According to RPBE at r²SCAN's lattice, the H_i defect in zircon-type HfSiO4 (charge -1, C2h symmetry, local vibrational mode: the 2nd highest of 2, a bend or wag of H across its bonds to Si and Si) has a harmonic wavenumber of 1411 cm-1.
At the r²SCAN+rVV10 level, wurtzite AlN doped with O (6.25% of anion sites), charge-compensated by cation vacancies (2.08% of cation sites) ((0001) film at -1% biaxial strain, Al47N45O3 cell, single domain) (remark: not checked against measurements) shows a piezoelectric constant e33 of 1.30 C/m², a piezoelectric constant e31 of -0.69 C/m², a piezoelectric constant e15 of -0.39 C/m² and a piezoelectric constant e31,f of a clamped film of -1.04 C/m².
At the r²SCAN on rescaled PBEsol geometries level, a freestanding [10-10]-oriented nanowire, 0.56 nm in diameter, of Co [P63/mmc, No. 194] (10 atoms in one repeat length) (remark: this method missed its lab check on elements' work functions) shows a work function of 4.27 eV.
At the r²SCAN+rVV10 level, Gd–Ce co-doped polar o-phase HfO2 (Pca2_1) with Gd on 6.25% and Ce on 3.12% of cation sites, compensated by vacancies on 1.56% of O sites (zero stress, single Hf29Gd2CeO63 SQS, single domain, axis 1 ∥ long axis, axis 3 ∥ P (fluorite reference)) (remark: not checked against measurements) shows a piezoelectric constant e33 of -1.36 C/m², a piezoelectric constant e31 of -1.31 C/m², a piezoelectric constant e32 of -1.44 C/m², a piezoelectric constant e15 of -0.15 C/m² and a piezoelectric constant e24 of 0.61 C/m².
At the DFT-r2SCAN level, As on Si's site next to interstitial F in diamond cubic Si [Fd-3m] (charge 0) (remark: such values missed their lab check; one k-point can split like atoms by about 0.3 eV; the frozen core may make Si's shifts 10 to 20% too large) shows an initial-state Si 2p binding-energy shift from the perfect crystal (one atom 0.4 Å from the defect's centre) of 0.56 eV, an initial-state Si 2p binding-energy shift from the perfect crystal (mean over 3 atoms 2.5 Å from the defect's centre) of -0.20 eV, an initial-state Si 2p binding-energy shift from the perfect crystal (mean over 3 atoms 3.8 Å from the defect's centre) of 0.48 eV, an initial-state Si 2p binding-energy shift from the perfect crystal (mean over 3 atoms 3.9 Å from the defect's centre) of -0.09 eV, an initial-state Si 2p binding-energy shift from the perfect crystal (one atom 4.5 Å from the defect's centre) of 0.07 eV and an initial-state Si 2p binding-energy shift from the perfect crystal (mean over 3 atoms 4.6 Å from the defect's centre) of -0.12 eV.
At the scalar-relativistic r²SCAN level, an isolated neutral Sb–W atom pair (lowest electronic state found, classical scattering, repulsive part of the potential, vs. center-of-mass energy) (remark: not checked against measurements) shows a momentum-transfer cross section (at 100 eV) of 5.69 Å², a momentum-transfer cross section (at 300 eV) of 3.66 Å², a momentum-transfer cross section (at 1000 eV) of 2.09 Å² and a momentum-transfer cross section (at 3000 eV) of 1.18 Å².
According to HSE06 on r²SCAN geometries, a Ga atom (bonded to 4 O at 1.82 to 1.88 Å) (the lower in coupling of 2 such) in low-density a-InGaZnO4 (ρ = 4.75 g/cm³) (sample 4, generated by quenching, no defect introduced) (remark: such values missed their lab check; a learned potential made the glass) has a quadrupole coupling C_Q of ⁷¹Ga of 14.9 MHz.
At the r²SCAN on r²SCAN+rVV10 geometries level, a C atom (bonded to 2 H, C and Ru) of intact adsorbed RuCpEt(CO)2 on a-Al2O3 with OH coverage of 7.2 nm⁻² (adsorption density 0.90 nm⁻²) (remark: one small patch, and a learned potential made the glass; the surface is metastable, as it has a lower form) shows a Bader charge of C (ground state) of -0.14 e, a Bader charge of C (with the core hole, counting its charge) of -1.09 e and an adsorbate's gain of Bader electrons with the core hole (which overstates the charge transfer) of 0.07.
At the binary-encounter-Bethe (BEB) theory on Hartree-Fock orbitals with an ωB97M-V threshold level, gaseous GeMe3(OH) (name: hydroxytrimethylgermane) (remark: not checked against measurements) shows an electron-impact ionization rate coefficient (Maxwellian electrons, kT = 2 eV) of 2.2e-16 m³/s, an electron-impact ionization rate coefficient (Maxwellian electrons, kT = 3 eV) of 2.1e-15 m³/s, an electron-impact ionization rate coefficient (Maxwellian electrons, kT = 5 eV) of 1.5e-14 m³/s and an electron-impact ionization rate coefficient (Maxwellian electrons, kT = 10 eV) of 8.7e-14 m³/s.
According to ωB97X-D3(BJ), gaseous Zr(NMe2)4⁻ (doublet, anion of: tetrakis(dimethylamido)zirconium (TDMAZ)) (remark: the ion is at best metastable) has a Zr-N distance (center to ligand) of 2.134 Å, a smallest N-Zr-N angle of 99 degrees and a largest N-Zr-N angle of 122 degrees.
According to a collision-limit estimate on PBE0-D3(BJ), the gas-phase reaction MoCl → Mo + Cl (remark: not checked against measurements) has a log10 of an upper bound on the high-pressure rate constant in s⁻¹ (200 °C) of -26.0, a log10 of an upper bound on the high-pressure rate constant in s⁻¹ (300 °C) of -18.9 and a log10 of an upper bound on the high-pressure rate constant in s⁻¹ (400 °C) of -14.0.
At the optB88-vdW//rev-vdW-DF2 level, MoF5 on Mo(321) (remark: the same calculation in rev-vdW-DF2 missed its lab check; some starts fell apart, so it may be short-lived) shows an adsorption energy (negative if bound) of -4.81 eV and a formation energy (against Mo(s), HF(g) and H2(g)) of -5.84 eV.